Simulation summary

## Bi₂InSe₄I (R3m, no. 160)
r²SCAN results
maximum eigenvalue of the hole effective-mass tensor: 48.09 m₀
hole DOS mass: 6.97 m₀
splitting between the top two valence bands at the VBM: 0.47 eV
smallest energy separation to the next band among states near the valence band maximum: 0.40 eV
mean valence-band hole mass parallel to the layers: 1.27 m₀